Calculated properties

1. hcp cadmium [P63/mmc]: LDA P-wave velocity 3.34 km/s, transverse sound velocity v_t 1.70 km/s, Debye characteristic temperature 205 K [observed: longitudinal speed of sound 2800 m/s (typical value), transverse speed of sound 1.5 km/s (polycrystal, 293 K), Debye temperature 172 K (298 K, calorimetric, fitted to room-temperature data)]